Relaxed structures from a DFT study of P on Si's site next to interstitial H in ZrSiO4 (I41/amd)

They can include metastable forms and reference structures, such as a clean host or a free molecule. Learned potentials proposed many of the starting structures, and made any amorphous part.

A periodic cell (HO120PSi29Zr30, charge +2), relaxed in HSE06:
181
Lattice="-9.9233 3.3078 -8.9489 3.3078 9.9233 8.9489 9.9233 -3.3078 -8.9489" pbc="T T T"
O -0.022 1.229 -15.967
O 1.214 3.298 -14.487
O 1.201 0.004 -13.822
Si -0.02 3.437 -13.493
Zr 3.32 0.003 -13.435
O 3.308 2.09 -13.013
O -3.189 2.143 -12.895
H -1.244 1.941 -12.526
O -0.278 2.093 -12.47
O 0.032 4.52 -12.318
P -3.304 3.336 -11.92
Si 3.306 3.302 -11.937
O 2.089 0.01 -11.514
O 4.519 0.003 -11.521
O 2.086 6.617 -11.51
O -4.484 3.294 -10.953
O 2.053 3.259 -10.894
O -2.124 3.355 -10.932
O 4.504 3.312 -10.846
Zr -6.681 3.299 -10.46
Si 3.312 0.004 -10.442
Zr 0.046 3.361 -10.377
Si 3.303 6.612 -10.437
O -0.002 1.225 -10.076
O 6.606 -1.209 -10.029
O 6.607 1.223 -10.028
O -0.001 5.413 -10.007
O -3.3 1.249 -9.388
O 3.307 1.219 -9.368
O -3.31 5.38 -9.378
O 3.291 5.39 -9.369
O 3.305 7.826 -9.361
Si -0.004 0.022 -8.971
Si 6.607 0.006 -8.966
Zr -3.324 3.314 -8.892
Zr 3.334 3.303 -8.934
Si 0 6.638 -8.939
Zr 3.287 9.917 -8.939
O -5.407 3.306 -8.568
O -1.208 3.313 -8.555
O -7.84 3.311 -8.54
O 1.212 3.317 -8.533
O 5.407 3.306 -8.52
O 1.209 0.022 -7.894
O 5.399 0.006 -7.877
O 7.816 0 -7.884
O -1.218 6.619 -7.872
O 1.214 6.627 -7.868
O 5.403 6.618 -7.878
Zr 3.287 -0.003 -7.468
Si -6.618 3.312 -7.474
Si -0.004 3.306 -7.451
Zr -3.305 6.63 -7.452
Zr 3.31 6.612 -7.458
Si 6.622 3.311 -7.444
O -3.307 2.105 -7.044
O 3.319 2.086 -7.04
O -3.307 4.52 -7.041
O 3.315 4.515 -7.038
O 3.309 8.712 -7.034
O -0.007 2.09 -6.39
O 6.607 2.1 -6.353
O -6.61 4.523 -6.396
O -0.008 4.522 -6.388
O 6.623 4.529 -6.373
O -0.012 8.711 -6.371
O 6.62 -2.087 -6.334
Zr 6.593 0.018 -6.032
Si -3.304 3.311 -5.956
Si 3.314 3.3 -5.962
Zr -6.595 6.617 -5.968
Zr -0.001 6.601 -5.969
Zr 6.619 6.631 -5.976
Si 3.298 9.924 -5.96
O 2.099 -0.001 -5.563
O 8.672 0.106 -5.568
O 4.548 -0.016 -5.525
O -4.518 6.619 -5.549
O -2.09 6.616 -5.546
O 2.092 6.598 -5.546
O 4.526 6.599 -5.549
O -4.522 3.311 -4.893
O -2.089 3.311 -4.89
O 2.095 3.297 -4.894
O 4.53 3.295 -4.887
O 8.706 3.292 -4.888
O -2.092 9.936 -4.888
O 2.084 9.897 -4.876
Si 3.305 -0.009 -4.481
Zr 0.002 3.299 -4.471
Zr 6.613 3.37 -4.457
Si -3.304 6.618 -4.472
Si 3.31 6.567 -4.483
Zr -0.019 9.85 -4.462
O -0.007 1.209 -4.061
O 0.002 5.391 -4.056
O 6.621 5.414 -4.053
O -6.622 7.828 -4.053
O 6.605 7.84 -4.059
O 6.595 1.186 -3.969
O 0.004 7.816 -4.05
O -3.307 1.222 -3.402
O 3.3 1.201 -3.4
O -3.312 5.405 -3.398
O 3.311 5.369 -3.397
O 9.917 5.411 -3.405
O -3.304 7.832 -3.398
O 3.311 7.781 -3.397
Zr -3.307 3.313 -2.986
Zr 3.304 3.291 -2.982
Zr 9.931 3.351 -2.982
Si 0.002 6.594 -2.974
Si 6.613 6.632 -2.977
Zr 3.343 9.776 -2.976
Zr -3.319 9.917 -2.979
O -1.216 3.305 -2.565
O 1.216 3.294 -2.565
O 5.406 3.314 -2.565
O 7.833 3.308 -2.564
O -5.405 9.921 -2.561
O -1.198 9.93 -2.576
O 1.233 9.935 -2.568
O 1.197 -0.005 -1.91
O -1.213 6.613 -1.902
O 1.22 6.609 -1.906
O 5.396 6.616 -1.907
O 7.827 6.624 -1.904
Si -0.001 3.302 -1.496
Si 6.618 3.306 -1.485
Zr -3.306 6.619 -1.491
Zr 3.31 6.572 -1.47
Zr 9.916 6.632 -1.486
Si 0.01 9.937 -1.491
O 3.316 2.073 -1.076
O 3.307 4.501 -1.069
O 9.92 4.536 -1.071
O -3.303 8.711 -1.074
O 3.316 8.702 -1.075
O -3.303 11.142 -1.08
O -0.004 2.09 -0.415
O 0.002 4.517 -0.419
O 6.621 4.516 -0.409
O 0.006 8.724 -0.418
O 6.61 8.713 -0.419
Si 3.312 3.286 0.003
Zr 0.001 6.62 0.001
Zr 6.615 6.617 0.005
Si -3.305 9.927 -0.002
O -2.089 6.607 0.429
O 2.094 6.609 0.417
O 4.522 6.601 0.42
O 8.705 6.639 0.436
O 11.131 6.633 0.438
O 2.095 3.294 1.076
O 4.528 3.297 1.074
O -2.087 9.935 1.068
O 2.089 9.944 1.052
Zr 0.006 3.311 1.454
Si 3.307 6.612 1.495
Si 9.917 6.63 1.513
Zr 0.001 9.92 1.49
O 0.013 5.399 1.908
O 6.619 5.405 1.915
O -0.005 7.833 1.908
O 6.61 7.836 1.911
O 3.304 5.397 2.57
O 3.307 7.832 2.561
O -3.304 12.024 2.553
Si -0.002 6.619 2.981
Si 6.612 6.621 2.986
Zr 3.303 9.92 2.975
O -1.217 9.933 3.396
O 1.212 9.927 3.39
O 1.208 6.617 4.061
O 5.4 6.614 4.062
Zr 3.307 6.616 4.476
Si -0.001 9.936 4.469
O 3.298 8.705 4.89
O 6.603 8.704 5.548
Si 3.287 9.919 5.962
O 2.082 9.921 7.047

A periodic cell (HO120PSi29Zr30), relaxed in HSE06:
181
Lattice="-9.9233 3.3078 -8.9489 3.3078 9.9233 8.9489 9.9233 -3.3078 -8.9489" pbc="T T T"
O -0.002 1.212 -15.988
O 1.216 3.309 -14.496
O 1.211 -0.001 -13.839
Zr 3.303 0.002 -13.418
Si -0.013 3.308 -13.437
O -3.107 2.082 -12.953
O 3.301 2.095 -13.001
O -0.019 2.093 -12.362
O -0.018 4.522 -12.362
P -3.522 3.31 -12.011
Si 3.286 3.311 -11.928
O 2.09 0.001 -11.515
O 4.522 0 -11.515
O 2.091 6.614 -11.514
O -2.243 3.309 -10.958
O 2.06 3.311 -10.867
O 4.504 3.314 -10.855
O -4.478 3.306 -10.699
Zr -0.058 3.308 -10.487
Si 3.306 0.001 -10.442
Zr -6.649 3.308 -10.418
Si 3.305 6.616 -10.44
O 6.62 -1.215 -10.033
O -0.02 1.218 -10.034
O 6.618 1.217 -10.033
O -0.021 5.399 -10.034
O 3.305 1.218 -9.373
O 3.304 5.401 -9.366
O 3.304 7.831 -9.367
O -3.286 1.201 -9.348
O -3.285 5.415 -9.35
Si -0.004 0.005 -8.953
Si 6.618 0.001 -8.964
Zr 3.289 3.308 -8.952
Si -0.002 6.611 -8.954
Zr -3.304 3.309 -8.935
O -1.215 3.307 -8.578
O -7.843 3.308 -8.525
O -5.416 3.308 -8.506
O 1.205 3.311 -8.548
O 5.395 3.303 -8.529
O 1.212 0.012 -7.879
O 5.41 0 -7.89
O 7.831 0 -7.885
O -1.213 6.625 -7.876
O 1.214 6.605 -7.879
O 5.399 6.612 -7.874
Zr 3.304 0.002 -7.464
Si -0.009 3.308 -7.48
Si 6.609 3.304 -7.454
Zr -3.307 6.619 -7.455
Zr 3.306 6.612 -7.458
Si -6.63 3.308 -7.444
O -3.303 2.091 -7.028
O 3.297 2.098 -7.049
O -3.303 4.528 -7.029
O 3.311 4.524 -7.036
O 3.305 8.705 -7.041
O 6.618 -2.087 -6.372
O -0.017 2.096 -6.4
O 6.617 2.087 -6.375
O -6.632 4.525 -6.373
O -0.02 4.521 -6.401
O 6.612 4.518 -6.379
O 0 8.712 -6.379
Zr 0.01 0.002 -5.968
Zr 6.646 0 -6.003
Si -3.311 3.31 -5.961
Si 3.31 3.305 -5.967
Zr -6.615 6.617 -5.96
Zr -0.003 6.614 -5.971
Zr 6.614 6.615 -5.963
Si 3.308 9.919 -5.967
O 4.511 0.002 -5.619
O 8.723 -0.001 -5.592
O 2.103 0.002 -5.543
O -4.525 6.621 -5.544
O -2.093 6.619 -5.545
O 2.089 6.614 -5.548
O 4.52 6.614 -5.548
O -4.528 3.31 -4.891
O -2.096 3.311 -4.887
O 2.091 3.313 -4.897
O 4.527 3.283 -4.89
O 8.714 3.325 -4.894
O -2.086 9.948 -4.887
O 2.094 9.906 -4.892
Si 3.337 0.001 -4.475
Zr -0.002 3.308 -4.484
Zr 6.631 3.314 -4.462
Si -3.309 6.621 -4.473
Si 3.306 6.611 -4.475
Zr 0.014 9.916 -4.459
O 0 1.218 -4.06
O -0.002 5.4 -4.063
O 6.608 5.4 -4.054
O -6.623 7.833 -4.056
O -0.008 7.83 -4.054
O 6.615 7.829 -4.054
O 6.823 1.227 -4.005
H 5.168 0.009 -3.704
O -3.31 1.216 -3.404
O 3.275 1.218 -3.392
O -3.316 5.406 -3.4
O 3.311 5.394 -3.403
O 9.928 5.403 -3.399
O -3.306 7.836 -3.399
O 3.308 7.824 -3.399
Si -0.006 0.003 -2.985
Zr -3.308 3.309 -2.988
Zr 3.305 3.304 -2.983
Zr 9.923 3.314 -2.986
Si -0.005 6.611 -2.983
Si 6.614 6.616 -2.98
Zr -3.31 9.929 -2.98
Zr 3.305 9.917 -2.985
O -1.214 3.308 -2.569
O 1.216 3.309 -2.568
O 5.411 3.273 -2.566
O 7.84 3.357 -2.554
O -5.401 9.923 -2.563
O 1.222 9.877 -2.554
O -1.206 9.959 -2.564
O 1.201 0.002 -1.9
O -1.221 6.61 -1.91
O 1.212 6.61 -1.912
O 5.398 6.616 -1.908
O 7.83 6.614 -1.907
Si 0 3.307 -1.496
Si 6.624 3.312 -1.484
Zr -3.318 6.618 -1.491
Zr 3.307 6.615 -1.491
Zr 9.919 6.615 -1.493
Si 0.006 9.921 -1.483
O 3.307 2.089 -1.067
O 3.316 4.519 -1.076
O 9.935 4.524 -1.071
O -3.302 8.711 -1.073
O 3.318 8.709 -1.073
O -3.311 11.142 -1.066
O 0.001 2.093 -0.42
O 0.001 4.521 -0.42
O 6.6 4.531 -0.415
O -0.018 8.7 -0.418
O 6.615 8.708 -0.422
Si 3.314 3.308 0.002
Zr -0.004 6.615 0
Zr 6.612 6.618 0.004
Zr 13.218 6.615 0.002
Si -3.307 9.923 0.005
O -2.098 6.609 0.421
O 2.092 6.616 0.416
O 4.521 6.614 0.418
O 8.706 6.622 0.423
O 11.133 6.623 0.423
O 2.097 3.311 1.073
O 4.525 3.305 1.079
O -2.095 9.926 1.08
O 2.093 9.915 1.073
Zr 0.014 3.308 1.484
Si 3.306 6.617 1.492
Si 9.919 6.619 1.498
Zr 0.003 9.923 1.494
O 0.001 5.402 1.908
O 6.625 5.402 1.917
O 0.004 7.83 1.906
O 6.607 7.829 1.905
O 3.307 5.402 2.566
O 3.312 7.832 2.565
O -3.326 12.015 2.576
Si 0.005 6.618 2.981
Si 6.621 6.621 2.986
O -1.216 9.919 3.403
O 1.219 9.921 3.401
O 1.218 6.615 4.055
O 5.405 6.612 4.06
Zr 3.31 6.617 4.474
Si 0.003 9.924 4.473
O 3.307 8.709 4.894
O 6.585 8.708 5.557
O 2.086 9.928 7.038

A periodic cell (HO120PSi29Zr30, charge -2), relaxed in HSE06:
181
Lattice="-9.9233 3.3078 -8.9489 3.3078 9.9233 8.9489 9.9233 -3.3078 -8.9489" pbc="T T T"
O 0.012 1.197 -16.005
O 1.252 3.314 -14.472
O 1.204 0.012 -13.826
Zr 3.287 0.004 -13.378
Si 0.011 3.309 -13.429
O -3.215 2.026 -13.212
O 3.301 2.095 -12.974
O 0.004 4.535 -12.369
O -0.02 2.105 -12.342
Si 3.28 3.316 -11.915
O 2.08 -0.006 -11.498
O 4.513 -0.011 -11.488
O 2.096 6.613 -11.516
O 2.056 3.318 -10.853
O -2.217 3.437 -10.908
O 4.5 3.307 -10.848
O -4.54 3.339 -10.494
Zr -0.093 3.321 -10.469
Si 3.294 -0.033 -10.419
Zr -6.576 3.307 -10.356
Si 3.311 6.61 -10.444
O 6.615 -1.226 -10.014
O -0.014 1.225 -10.019
O 6.614 1.206 -10.015
O -0.032 5.397 -10.03
O 3.293 1.195 -9.362
O 3.312 5.395 -9.37
O 3.313 7.824 -9.369
O -3.265 1.195 -9.318
O -3.289 5.387 -9.207
Zr 3.28 3.293 -8.953
Si -0.001 6.611 -8.952
Si 0.011 0.008 -8.946
Si 6.616 -0.01 -8.929
Zr -3.347 3.285 -8.848
O -7.851 3.315 -8.502
O -1.222 3.291 -8.543
O 1.2 3.321 -8.535
O 5.391 3.31 -8.549
O -5.43 3.271 -8.36
O 1.225 0.007 -7.869
O 5.386 -0.004 -7.889
O 7.852 -0.003 -7.892
O -1.199 6.626 -7.864
O 1.226 6.592 -7.892
O 5.399 6.607 -7.868
Si -0.01 3.311 -7.462
Si 6.607 3.297 -7.476
Zr -3.304 6.609 -7.477
Zr 3.303 6.606 -7.461
Zr 3.34 -0.027 -7.448
Si -6.681 3.306 -7.38
O 3.284 2.087 -7.055
O -3.3 2.068 -6.97
O -3.311 4.516 -6.956
O 3.307 4.515 -7.044
O 3.318 8.696 -7.04
O 6.604 -2.107 -6.521
O -0.006 2.094 -6.386
O 6.606 2.098 -6.407
O -0.021 4.52 -6.381
O 6.62 4.533 -6.42
O 0.007 8.682 -6.421
O -6.673 4.528 -6.323
Zr 0.027 0.002 -5.963
Si 3.308 3.293 -5.975
Zr -0.008 6.637 -5.952
Zr 6.616 6.622 -5.958
Si 3.312 9.915 -5.971
Zr 6.681 -0.064 -5.872
Si -3.318 3.294 -5.911
Zr -6.61 6.621 -5.949
O 8.794 -0.051 -5.621
O 2.092 6.616 -5.559
O 2.111 -0.011 -5.519
O 4.532 0.042 -5.544
O -4.533 6.622 -5.525
O -2.094 6.618 -5.534
O 4.518 6.606 -5.542
O -4.542 3.291 -4.853
O 2.094 3.307 -4.9
O 4.531 3.281 -4.918
O 8.751 3.421 -4.924
O -2.106 9.909 -4.899
O 2.103 9.902 -4.904
O -2.098 3.292 -4.847
Zr 0.003 3.313 -4.47
Zr 6.66 3.339 -4.54
Si -3.311 6.617 -4.468
Si 3.297 6.622 -4.477
Zr 0.004 10.054 -4.518
Si 3.34 0.012 -4.445
O 7.133 1.338 -4.187
O 0.018 1.216 -4.057
O 6.634 5.43 -4.108
O 0.001 7.822 -4.066
O 0.004 5.388 -4.045
O -6.616 7.838 -4.042
O 6.609 7.838 -4.03
H 5.493 0.307 -3.518
O -3.311 1.216 -3.401
O 3.307 1.224 -3.363
O -3.317 5.399 -3.392
O 3.268 5.412 -3.405
O 9.953 5.411 -3.4
O -3.313 7.829 -3.388
O 3.309 7.835 -3.401
Si 0.02 0.003 -2.981
Zr -3.314 3.304 -2.952
Zr 3.322 3.324 -2.987
Zr 9.898 3.319 -2.993
Si -0.003 6.626 -2.992
Si 6.612 6.599 -2.991
Zr -3.285 9.936 -2.982
Zr 3.282 9.93 -2.986
P 6.453 0.889 -2.713
O -1.217 3.304 -2.551
O 1.213 3.306 -2.566
O 7.852 3.396 -2.578
O 5.339 3.515 -2.602
O -5.391 9.924 -2.562
O 1.228 9.93 -2.552
O -1.222 9.967 -2.549
O 1.218 -0.002 -1.895
O -1.22 6.608 -1.915
O 1.208 6.624 -1.906
O 5.392 6.583 -1.925
O 7.829 6.583 -1.928
Si 6.567 3.074 -1.585
Si 0.005 3.31 -1.49
Zr -3.317 6.613 -1.492
Zr 3.302 6.617 -1.493
Zr 9.926 6.601 -1.508
Si 0.005 9.949 -1.496
O 3.266 4.542 -1.054
O 9.953 4.512 -1.083
O -3.299 8.706 -1.067
O 3.317 8.712 -1.068
O 3.336 2.109 -1.048
O -3.323 11.136 -1.05
O 6.588 4.414 -0.465
O 0.009 2.091 -0.422
O 0.011 4.528 -0.422
O -0.013 8.71 -0.438
O 6.605 8.663 -0.421
Si 3.306 3.326 0.015
Zr 6.613 6.502 -0.039
Zr -0.001 6.623 -0.015
Si -3.307 9.916 0.011
O 8.703 6.54 0.367
O -2.095 6.617 0.403
O 2.095 6.63 0.419
O 4.523 6.599 0.41
O 11.142 6.568 0.375
O 2.089 3.307 1.084
O 4.505 3.32 1.104
O -2.092 9.936 1.084
O 2.108 9.916 1.082
Si 9.918 6.564 1.44
Zr 0.005 3.304 1.488
Si 3.314 6.618 1.489
Zr 0.015 9.92 1.486
O 0.011 5.412 1.905
O 6.608 5.39 1.894
O 0.038 7.84 1.879
O 6.621 7.816 1.902
O 3.308 5.408 2.567
O 3.327 7.836 2.56
O -3.393 12.012 2.631
Si 0.036 6.637 2.964
Si 6.613 6.608 2.973
O -1.204 9.921 3.402
O 1.234 9.915 3.407
O 1.243 6.622 4.042
O 5.399 6.612 4.052
Zr 3.317 6.617 4.481
Si 0.013 9.927 4.47
O 3.326 8.709 4.895
O 6.658 8.719 5.579
O 2.098 9.931 7.023
Zr 3.305 9.919 8.936

A periodic cell (HO120PSi29Zr30, charge +2), relaxed in DD-r2SCAN (25.7% exact exchange):
181
Lattice="-9.8774 3.2925 -8.9279 3.2925 9.8774 8.9279 9.8774 -3.2925 -8.9279" pbc="T T T"
O -0.021 1.226 -15.925
Si -0.008 0.002 -14.874
O 1.211 3.282 -14.447
O 1.197 0.006 -13.795
Si -0.018 3.42 -13.459
Zr 3.306 0.003 -13.404
O 3.296 2.08 -12.979
O -3.181 2.133 -12.862
H -1.232 1.927 -12.494
O -0.271 2.082 -12.442
O 0.032 4.5 -12.293
P -3.29 3.32 -11.894
Si 3.292 3.287 -11.909
O 2.08 0.012 -11.483
O 4.501 0.003 -11.489
O 2.077 6.587 -11.478
O 2.044 3.243 -10.875
O -4.464 3.28 -10.932
O -2.112 3.337 -10.915
O 4.486 3.298 -10.826
Si 3.298 0.005 -10.418
Zr -6.646 3.285 -10.435
Zr 0.045 3.345 -10.354
Si 3.289 6.582 -10.413
O 6.577 -1.204 -10.001
O -0.002 1.221 -10.047
O 6.578 1.219 -9.999
O -0.001 5.388 -9.98
O -3.284 1.245 -9.372
O 3.294 1.215 -9.352
O -3.293 5.354 -9.363
O 3.275 5.364 -9.353
O 3.291 7.792 -9.344
Si -0.004 0.022 -8.95
Si 6.578 0.007 -8.944
Zr -3.307 3.299 -8.872
Zr 3.318 3.288 -8.914
Si 0.001 6.609 -8.918
Zr 3.274 9.872 -8.919
O -7.804 3.297 -8.515
O -5.38 3.292 -8.543
O -1.203 3.298 -8.53
O 1.208 3.301 -8.509
O 5.382 3.292 -8.495
O 1.205 0.022 -7.882
O 5.374 0.006 -7.863
O 7.783 0.001 -7.87
O -1.212 6.59 -7.859
O 1.21 6.598 -7.855
O 5.378 6.587 -7.865
Zr 3.273 -0.003 -7.451
Si -6.587 3.297 -7.456
Si -0.003 3.292 -7.435
Si 6.593 3.296 -7.428
Zr -3.288 6.599 -7.434
Zr 3.295 6.582 -7.44
O -3.291 2.094 -7.023
O 3.304 2.076 -7.018
O -3.29 4.501 -7.02
O 3.3 4.496 -7.017
O 3.295 8.671 -7.012
O -0.006 2.08 -6.381
O -6.579 4.504 -6.386
O -0.006 4.503 -6.379
O 6.594 4.51 -6.364
O -0.01 8.671 -6.361
O 6.591 -2.076 -6.325
O 6.578 2.09 -6.343
Zr 6.563 0.018 -6.017
Zr -6.563 6.587 -5.955
Zr 0.001 6.572 -5.955
Zr 6.589 6.6 -5.962
Si -3.287 3.297 -5.942
Si 3.299 3.285 -5.949
O 2.089 -0.001 -5.545
O 4.528 -0.015 -5.507
O 8.632 0.103 -5.547
O -4.497 6.59 -5.531
O -2.078 6.587 -5.528
O 2.082 6.568 -5.528
O 4.507 6.569 -5.531
O -4.501 3.296 -4.887
O -2.077 3.296 -4.885
O 2.086 3.282 -4.888
O 4.511 3.281 -4.881
O 8.666 3.276 -4.882
O -2.08 9.892 -4.882
O 2.075 9.856 -4.87
Si 3.29 -0.009 -4.47
Zr 0.004 3.284 -4.461
Si 3.296 6.538 -4.473
Si -3.287 6.588 -4.462
Zr -0.019 9.809 -4.453
Zr 6.584 3.352 -4.448
O -0.006 1.205 -4.047
O 6.565 1.182 -3.956
O 0.003 5.366 -4.042
O 6.592 5.388 -4.039
O -6.591 7.794 -4.039
O 0.006 7.783 -4.035
O 6.575 7.805 -4.044
O -3.291 1.218 -3.4
O 3.287 1.197 -3.398
O 3.296 5.345 -3.394
O -3.296 5.38 -3.395
O 9.872 5.385 -3.403
O 3.296 7.747 -3.395
O -3.287 7.798 -3.396
Zr -3.29 3.298 -2.979
Zr 3.29 3.276 -2.975
Zr 9.885 3.335 -2.974
Si 0.003 6.566 -2.968
Si 6.584 6.601 -2.971
Zr 3.33 9.734 -2.969
Zr -3.302 9.871 -2.973
O -1.211 3.291 -2.555
O 1.213 3.28 -2.554
O 5.381 3.298 -2.554
O 7.799 3.292 -2.554
O -5.378 9.876 -2.55
O -1.193 9.886 -2.566
O 1.23 9.894 -2.558
O 1.194 -0.004 -1.911
O -1.207 6.583 -1.904
O 1.217 6.58 -1.908
O 5.371 6.586 -1.909
O 7.793 6.594 -1.905
Si 0 3.288 -1.493
Si 6.589 3.291 -1.483
Zr 3.295 6.543 -1.467
Zr -3.29 6.589 -1.488
Zr 9.871 6.602 -1.483
Si 0.012 9.892 -1.489
O 3.303 2.063 -1.068
O 3.292 4.482 -1.062
O 9.875 4.517 -1.064
O -3.286 8.67 -1.067
O 3.301 8.662 -1.069
O -3.286 11.092 -1.073
O -0.003 2.081 -0.42
O 0.003 4.499 -0.424
O 6.592 4.496 -0.414
O 0.008 8.683 -0.424
O 6.581 8.672 -0.424
Si 3.298 3.272 0.003
Zr 0.002 6.591 0
Zr 6.586 6.587 0.004
Si -3.289 9.882 -0.003
O -2.077 6.577 0.433
O 2.084 6.579 0.421
O 4.503 6.572 0.424
O 8.664 6.609 0.44
O 11.081 6.602 0.441
O 2.079 9.899 1.044
O 2.086 3.279 1.068
O 4.509 3.282 1.066
O -2.075 9.89 1.06
Zr 0.007 3.297 1.45
Si 3.293 6.582 1.491
Si 9.872 6.6 1.508
Zr 0.002 9.875 1.487
O 0.014 5.373 1.909
O 6.589 5.379 1.915
O -0.004 7.798 1.908
O 6.58 7.802 1.912
O 3.293 7.798 2.549
O -3.289 11.967 2.542
O 3.289 5.372 2.558
Si -0.001 6.588 2.973
Si 6.582 6.591 2.978
Zr 3.288 9.875 2.968
O -1.211 9.889 3.393
O 1.208 9.882 3.387
O 1.204 6.586 4.046
O 5.375 6.584 4.047
Zr 3.293 6.586 4.465
Si 0 9.89 4.459
O 3.284 8.665 4.883
O 6.574 8.664 5.53
Si 3.273 9.874 5.947
O 2.072 9.876 7.025

A periodic cell (HO120PSi29Zr30), relaxed in DD-r2SCAN (25.7% exact exchange):
181
Lattice="-9.8774 3.2925 -8.9279 3.2925 9.8774 8.9279 9.8774 -3.2925 -8.9279" pbc="T T T"
O 0.001 1.207 -15.945
O 1.213 3.293 -14.456
O 1.209 -0.002 -13.811
Zr 3.29 0.001 -13.386
Si -0.011 3.292 -13.405
O 3.288 2.084 -12.964
O -3.086 2.071 -12.915
O -0.017 2.082 -12.338
O -0.016 4.503 -12.338
P -3.501 3.293 -11.981
Si 3.272 3.295 -11.899
O 2.081 0.001 -11.482
O 4.504 -0.001 -11.482
O 2.083 6.583 -11.481
O -2.225 3.293 -10.936
O 2.051 3.295 -10.845
O 4.485 3.299 -10.834
O -4.453 3.291 -10.678
Zr -0.059 3.292 -10.462
Si 3.293 0 -10.417
Zr -6.614 3.292 -10.394
Si 3.292 6.584 -10.415
O 6.592 -1.211 -10.003
O -0.018 1.213 -10.005
O 6.59 1.212 -10.003
O -0.019 5.372 -10.004
O 3.292 1.213 -9.356
O -3.268 1.197 -9.331
O -3.267 5.388 -9.332
O 3.291 5.375 -9.348
O 3.291 7.796 -9.35
Si -0.001 0.005 -8.932
Si 6.589 0 -8.942
Zr -3.287 3.293 -8.913
Zr 3.275 3.292 -8.93
Si 0.001 6.58 -8.931
O -1.209 3.291 -8.55
O -7.805 3.293 -8.5
O -5.387 3.293 -8.48
O 1.202 3.295 -8.521
O 5.371 3.287 -8.503
O 1.209 0.012 -7.865
O 5.385 0 -7.876
O 7.797 0 -7.871
O -1.207 6.594 -7.861
O 1.211 6.573 -7.865
O 5.375 6.581 -7.86
Si -0.006 3.292 -7.461
Zr 3.292 0.002 -7.446
Si -6.597 3.293 -7.426
Si 6.58 3.288 -7.436
Zr -3.289 6.588 -7.436
Zr 3.293 6.581 -7.439
O -3.286 2.08 -7.005
O 3.284 2.086 -7.026
O -3.285 4.507 -7.006
O 3.298 4.504 -7.013
O 3.293 8.663 -7.019
O 6.589 -2.077 -6.361
O -0.014 2.085 -6.388
O 6.588 2.076 -6.363
O -6.599 4.504 -6.362
O -0.017 4.501 -6.39
O 6.583 4.498 -6.368
O 0.002 8.67 -6.368
Zr 0.012 0.001 -5.953
Zr 6.616 0 -5.987
Si 3.297 3.289 -5.952
Zr -0.001 6.583 -5.956
Si 3.295 9.872 -5.952
Si -3.293 3.294 -5.946
Zr -6.583 6.586 -5.945
Zr 6.586 6.584 -5.948
O 4.492 0.001 -5.6
O 8.683 -0.001 -5.573
O 2.092 0.001 -5.524
O -4.503 6.59 -5.525
O -2.08 6.588 -5.526
O 2.08 6.583 -5.528
O 4.503 6.583 -5.529
O -4.506 3.295 -4.884
O -2.083 3.295 -4.879
O 2.083 3.297 -4.89
O 4.51 3.267 -4.883
O 8.675 3.309 -4.887
O -2.072 9.902 -4.88
O 2.086 9.859 -4.886
Si 3.322 0.001 -4.465
Zr 0 3.292 -4.472
Zr 6.603 3.299 -4.45
Si -3.292 6.589 -4.461
Si 3.293 6.58 -4.464
Zr 0.017 9.869 -4.448
O 0.002 1.213 -4.044
O 6.796 1.222 -3.988
O 0.001 5.373 -4.047
O 6.579 5.373 -4.038
O -6.591 7.797 -4.04
O -0.007 7.794 -4.039
O 6.587 7.793 -4.038
H 5.155 0.006 -3.693
O -3.293 1.211 -3.4
O 3.264 1.212 -3.39
O -3.299 5.379 -3.396
O 3.298 5.368 -3.4
O 9.884 5.377 -3.395
O -3.288 7.801 -3.395
O 3.295 7.789 -3.395
Si -0.003 0.002 -2.977
Zr -3.291 3.293 -2.98
Zr 3.293 3.288 -2.975
Zr 9.88 3.297 -2.978
Si -0.003 6.58 -2.975
Si 6.585 6.585 -2.972
Zr -3.293 9.882 -2.972
Zr 3.293 9.871 -2.977
O -1.207 3.293 -2.557
O 1.214 3.293 -2.556
O 5.388 3.255 -2.553
O -5.373 9.876 -2.55
O -1.199 9.914 -2.552
O 7.807 3.342 -2.542
O 1.22 9.829 -2.542
O 1.2 0.001 -1.9
O -1.214 6.579 -1.91
O 1.21 6.579 -1.911
O 5.374 6.585 -1.908
O 7.797 6.582 -1.907
Si 0.003 3.292 -1.491
Si 6.596 3.295 -1.479
Zr -3.301 6.587 -1.486
Zr 3.293 6.584 -1.487
Zr 9.876 6.584 -1.488
Si 0.009 9.875 -1.479
O 3.295 2.078 -1.059
O 3.304 4.499 -1.067
O 9.892 4.504 -1.062
O -3.285 8.67 -1.064
O 3.305 8.667 -1.064
O -3.293 11.091 -1.058
O 0.003 2.082 -0.423
O 0.003 4.501 -0.423
O 6.571 4.51 -0.418
O -0.017 8.658 -0.421
O 6.586 8.666 -0.425
Si 3.301 3.292 0.003
Zr -0.002 6.584 0.001
Zr 6.584 6.586 0.005
Zr 13.159 6.584 0.003
Si -3.29 9.877 0.006
O -2.086 6.578 0.427
O 2.083 6.585 0.421
O 4.503 6.582 0.423
O 8.667 6.591 0.428
O 11.085 6.592 0.429
O 2.089 3.295 1.066
O 4.507 3.289 1.072
O -2.082 9.88 1.073
O 2.084 9.869 1.065
Zr 0.015 3.292 1.481
Si 3.293 6.586 1.489
Si 9.875 6.588 1.496
Zr 0.005 9.877 1.491
O 0.003 5.375 1.909
O 6.597 5.376 1.918
O 0.006 7.795 1.908
O 6.579 7.794 1.907
O 3.294 5.375 2.555
O 3.298 7.796 2.555
O -3.308 11.958 2.565
Si 0.007 6.587 2.974
Si 6.592 6.59 2.98
O -1.209 9.872 3.402
O 1.216 9.875 3.4
O 1.216 6.584 4.041
O 5.381 6.581 4.046
Zr 3.297 6.586 4.465
Si 0.005 9.877 4.464
O 3.294 8.667 4.889
O 6.558 8.666 5.539
O 2.078 9.881 7.017
